Computed values

[PBE0-D3(BJ)//ωB97X-D3(BJ)] the gas-phase dissociative ionization e⁻ + Ir(NH3) → Ir⁺ + NH3 + 2 e⁻ (remark: not checked against measurements; a ground state's spin is unsure): thermodynamic threshold (T = 0 K) = 9.80 eV
[CCSD(T)//PBE0-D3(BJ)] the gas-phase reaction OsO2 → OsO + O (remark: not checked against measurements; spin-orbit coupling is treated only roughly; a ground state's spin is unsure; a large T1 diagnostic; the program warned about an electronic state): BDE at 298 K = 671.9 kJ mol⁻¹
[LC-ωPBE-D3(BJ)/SMD//B3LYP-D4 with no outer waters] aqueous conversion of [La(H3SiO4)(H2O)7]²⁺ (square antiprismatic, singlet, ligand bound by 1 O, protonated at O ×3) to [La(H3SiO4)(H2O)8]²⁺ (capped square antiprismatic, singlet, ligand bound by 1 O, protonated at O ×3), balanced by liquid water; ligand, in any protonation state: silicate (remark: not checked against measurements): ΔG° at 25 °C = 15.0 kJ mol⁻¹
[PBEsol] periodic (001) heterostructure of alternating SrTiO₃ and BaZrO₃ perovskite layers, 2 and 2 cation planes in turn, stress-free, space group Pc, pseudocubic axes a ≤ b, single domain at 0 K and fixed strain (remark: the same calculation in r2SCAN+rVV10 missed its lab check; the cell is polar, so this may be a frozen ferroelectric's response; omits the quantum motion that keeps real SrTiO3 non-polar): isotropic average of the static dielectric tensor = 41.1, out-of-plane static dielectric constant = 54.1, εs along a = 34.6, total (electronic + ionic) dielectric constant along b = 34.6, static permittivity parallel to the c axis = 54.1
[HSE06 + Boltzmann transport with a constant mean free path] CaCu5-type Cu₅Sr, DFT-r2SCAN optimised crystal structure (remark: the same calculation in r2SCAN missed its lab check): Hall carrier concentration nH at 295 K (from the magnitude of the mean RH) = 5.29 ×10²² cm⁻³, μH/λ at 295 K (mean free path λ in nm) = 1.09 cm²/(V s)
[PBEsol] hydroxylated alpha-Al₂O₃ (0001) carrying 15.3 × 10¹⁴ bridging OH/cm², band of the Mo-O stretch of O bonded to Al and Mo (mixed with the bend of OH bonded to Mo; one mode per cell) at the reacting site after the step O-MoF5* + H2O → O-MoF4(OH)* + HF (earlier: MoF6 binds at O-H and loses F as HF), simulation cell of 1.4 nm² (remark: not checked against measurements; the product may have lower forms; rough, from few k-points): IIR per cell (in-plane, x + y) = 39 km/mol
[HSE06 ΔSCF on r²SCAN geometries] amorphous In2O3, In atom (neighbours O at 2.11, 2.21, 2.22, 2.23, 2.45 and 2.51 Å; H at 1.92 Å; nearest metal In at 3.33 Å; 1.92 Å from the defect) at an O vacancy holding one H (charge -1; as H on metal; the missing O was bonded to 3 In; nearest metals In at 1.8 Å, In at 1.9 Å, In at 2.2 Å, In at 3.5 Å and In at 3.5 Å) (remark: not checked against measurements; a learned potential made the glass; it may ionize in a larger cell; metals trap two of the electrons, and in HSE06 such forms are almost never as stable as charge +1; without the cell's charged background, about 0.2 eV higher per unit of positive charge): EB(In 3d) − ⟨EB(In 3d, defect-free film)⟩ = -0.06 eV
[PBE0-D3(BJ)//ωB97X-D3(BJ)] the gas-phase dissociative ionization e⁻ + BH3(SMe2) → BH2(SMe2)⁺ + H + 2 e⁻ (remark: not checked against measurements): thermodynamic threshold (T = 0 K) = 9.82 eV
[r²SCAN+rVV10] zinc blende Al0.83Sc0.17N with La on 12.5% of the cation sites, stress-free, one quasi-random Al34Sc8La6N48 cell (remark: not checked against measurements): cell length a = 4.590 Å
[ωB97M-V//ωB97X-D3(BJ)] an intermediate of the gas-phase ligand exchange RhCp(CO)2 + AlCl3 → RhCl(CO)2 + AlCpCl2, singlet, with both the old and the new bonds (remark: not checked against measurements): relative enthalpy at 298 K (vs. separated reactants) = -30.1 kJ mol⁻¹
[RPBE//r²SCAN+rVV10] otherwise H-passivated Ge(110) surface, reaction Ge2H6(g) → GeH3* + GeH3* (dissociative adsorption) at two bonded surface atoms (bare Ge and bare Ge), surface supercell of 1.36 nm² (remark: r2SCAN+rVV10 missed its lab check on barriers; other bonds change too; the product isn't quite the equation's): reverse reaction barrier = 0.56 eV
[CCSD(T)//ωB97X-D3(BJ)] dissociation of HCOF into FCO and H in the gas phase (remark: not checked against measurements): bond dissociation energy at 0 K = 4.30 eV
[r²SCAN-D4//ωB97X-D3(BJ)] the gas-phase ion-pair formation e⁻ + ZnH(NHtBu) → Zn(NHtBu)⁺ + H⁻ + e⁻ (remark: not checked against measurements): thermodynamic threshold (T = 0 K) = 10.10 eV
[r²SCAN+rVV10] organosilica glass (SiCOH) with Si:CH3 = 3:1 (model composition Si₃₀C₁₀O₅₅H₃₀), reaction Si-O + HCl → Si-Cl + H-O of one molecule with one Si-O bond, attack on Si bonded to 3 O and 1 C, cleaving one 1.65 Å bond to O that bridges 2 Si at 122°, site chosen for low TS energy (remark: this method missed its lab check on reaction energies; the glass is a bond-switching model): energy of the product minus that of the free molecule plus the empty glass = 0.17 eV
[r²SCAN+rVV10] SiMe2(NMe2)2 adsorbed on bare Si0.5Ge0.5(100), with buckled dimers (p(2×2)), coverage 0.82 per nm², reacted: split into SiC4H12N (on Ge and Si) and C2H6N (on Si), 1 Si-N bond opened (remark: this method missed its lab check; one random arrangement of the alloy; other products may be lower): reactive adsorption energy from the gas (negative if exothermic) = -2.73 eV
[DD-PBE0 on HSE06 geometries] β-silicon nitride in P6₃/m, hexagonal, Hᵢ–B_Si pair, charge -1, spin 1/2, about C1 symmetry, nucleus: N with 1 B at 1.62 Å and 2 Si at 1.73 Å, 2.35 Å from the atom with the most spin (remark: this charge is never the stable one): ¹⁴N Fermi contact hyperfine constant = 6.85 MHz, ¹⁴N anisotropic hyperfine constant b (A∥ = a + 2b) = 4.02 MHz, ¹⁴N quadrupole coupling constant e²qQ/h = -2.42 MHz, Voronoi spin population of the atom = 0.066 electrons
[rev-vdW-DF2] elementary step Al(CH₃)₂* + TiBr₄* → Al(CH₃)₂Br* + TiBr₃* on the Al-terminated (110) surface of γ-TiAl: breaking Ti-Br bond distance at the TS = 4.12 Å, Al···Br distance in the TS geometry (bond making) = 3.04 Å, imaginary frequency of the transition state (magnitude, rigid slab) = 37 1/cm, net charge on the adsorbate at the saddle point (Bader partitioning) = -2.10 e, ΔZPE‡ (forward) = 0.00 eV
[r²SCAN+rVV10] amorphous HfO2 with 6.7 OH per nm², reaction SiMe3(OMe) → SiMe3* + OMe* (with further changes of bonds; SiMe3(OMe) = methoxytrimethylsilane), 1.19 nm² cell (remark: one patch of a glass that a learned potential made; other bonds change too): length of the new Si-O bond in the product = 1.64 Å, length of the new O-Hf bond in the product = 2.31 Å
[r²SCAN+rVV10] ZrO₂:Sn (polar orthorhombic, Pca2_1) with Sn on 3.12% of cation sites and 1.56% of O sites vacant, the vacancies uncompensated, zero external stress, random alloy modelled by one Zr₃₁SnO₆₃ SQS: effective coordination number of Sn = 5.4, average length of bonds to Sn = 2.285 Å, effective coordination number of Zr = 6.7, average length of bonds to Zr = 2.143 Å, effective coordination number of O = 3.4, average length of bonds to O = 2.144 Å
[optB86b-vdW on r²SCAN geometries] ZrB₂ (zirconium diboride) in P6/mmm, hexagonal, vacancy-mediated nickel diffusion, Zr sublattice, paired with V_Zr, rich limits at the elemental references or the onset of spontaneous vacancy formation, other compounds not considered (remark: the same calculation in r2SCAN missed its lab check; may not be converged with the cell's size; an upper bound; a lower path may be missing; diffusion in real samples may be far faster): diffusion activation energy at the equilibrium vacancy concentration under Zr-rich conditions = 9.53 eV, diffusion activation energy at the equilibrium vacancy concentration under B-rich conditions = 6.37 eV
[r²SCAN+rVV10 with HSE06 band edges] alpha-germanium telluride, substitutional vanadium impurity at the germanium site, under the most favourable growth conditions for the dopant, Δμ_V = -1.49 eV and Δμ_Ge = 0 eV relative to the elemental phases (remark: the defect may not keep this charge in a larger cell; not checked against measurements): formation energy at the VBM for charge state +2 = 1.50 eV, formation energy at the VBM for charge state +1 = 1.03 eV, formation energy at the VBM for charge state -3 = 3.49 eV
[transition-state theory on optB88-vdW//r²SCAN+rVV10] clean TiN(100), reaction PhNMe2 → C8H10N* + H* (by C-H scission, on the surface's metal atoms; PhNMe2 = N,N-dimethylaniline), cell footprint 1.16 nm², gas pressure set to 10 Pa (remark: r2SCAN+rVV10 missed its lab check on sticking probabilities; assumes that the H is carried off): log10(r_net / s⁻¹) per site at 150 °C, competing reactions neglected = -5.6, log10(r_net / s⁻¹) per site at 250 °C, competing reactions neglected = -3.7, log10(r_net / s⁻¹) per site at 350 °C, competing reactions neglected = -3.4, log10(r_net / s⁻¹) per site at 450 °C, competing reactions neglected = -3.2
[harmonic transition-state theory on optB88-vdW//rev-vdW-DF2] the reaction MoO(OH)Cl* → Mo(OH)Cl* + O* on Mo/N-terminated β-Mo2N(001) (remark: the same calculation in rev-vdW-DF2 missed its lab check on barriers): log10(k1/s⁻¹), forward step, T = 200 °C = 0.3, log10(k1/s⁻¹), forward step, T = 300 °C = 2.5, log10(k1/s⁻¹), forward step, T = 400 °C = 4.0, base-10 logarithm of the per-site reverse rate constant in s⁻¹ at 300 °C and unit coverages = 8.0
[RPBE//rev-vdW-DF2] the reaction NH3* → NH2* + H* on Si-terminated ZrSi2(021) (axes c < a < b) (remark: not checked against measurements): reaction energy relative to isolated adsorbed species, without coadsorbate interactions = -0.92 eV
[r²SCAN with HSE06 band edges] zinc blende ZnSe in F4̄3m, cubic, C_Zn (remark: the host's gap may be too narrow): (2+/+) CTL above the VBM = 0.64 eV, (2+/+) CTL below the CBM = 1.78 eV, (+/0) CTL above the VBM = 1.19 eV, (+/0) CTL below the CBM = 1.23 eV, (0/-) CTL above the VBM = 1.90 eV, (0/-) CTL below the CBM = 0.52 eV
[LAK on r²SCAN geometries] InGaZnO₄ in the amorphous phase, O atom (bonded to 2 In and 1 Ga; 3.31 Å from the defect) at an O vacancy (charge +2; the missing O was bonded to 1 In and 2 Ga; nearest metals Ga at 1.9 Å, Ga at 2.2 Å, In at 2.3 Å, Zn at 2.8 Å and Zn at 2.9 Å) (remark: such values missed their lab check; a learned potential made the glass): ¹⁷O C_Q = 4.82 MHz
[CCSD(T)//ωB97X-D3(BJ)] the gas-phase dissociative ionization e⁻ + CHF2CHF2 → CHF2CHF⁺ + F + 2 e⁻, parent molecule: 1,1,2,2-tetrafluoroethane: thermodynamic threshold (T = 0 K) = 14.35 eV
[r²SCAN] PdYGe in Imm2, orthorhombic, relaxed using the r2SCAN functional, a the shortest axis and b the longest: average carrier speed at the Fermi level = 4.94 ×10⁵ m/s
[r²SCAN+rVV10 with PBEsol's Born charges and ε∞] rutile-structured TiO₂ with 2 lanthanum substituted for titanium and 1 missing oxygen atom per 8 formula units, lowest-energy site configuration examined, film of (001) orientation biaxially strained to +2%, P1 space group, axes as in ideal rutile with b ≥ a, single domain at 0 K with the cell held fixed (remark: this method missed its lab check; the rutile cell is partly reconstructed; undoped rutile TiO2 comes out much too soft): isotropic average of the static dielectric tensor = 29.5, static relative permittivity along the film normal = 29.3, εs along a = 28.9, total (electronic + ionic) dielectric constant along b = 30.1, static permittivity parallel to the c axis = 29.5
[ωB97M-V//ωB97X-D3(BJ)] the gas-phase dissociation B(SiH3)⁻ → B + SiH3⁻ (remark: not checked against measurements): ΔE of dissociation at 0 K = 2.04 eV
[CCSD(T)//PBE0-D3(BJ)] the gas-phase reaction GeH3Me → GeH2Me + H: BDE at 298 K = 358.3 kJ mol⁻¹
[HISS] O interstitial near the amorphous HfO₂/amorphous InGaZn₄O₇ interface, 0.5 Å into the amorphous InGaZn4O7 from interface 1, bonded to 1 Ga + 1 Hf + 1 O at charge 0, bonded to 1 Ga + 1 Hf + 2 Zn at charge -2 (remark: one site in one model; the same calculation in HSE06 missed its lab check): effective U for charge state -1 = -0.69 eV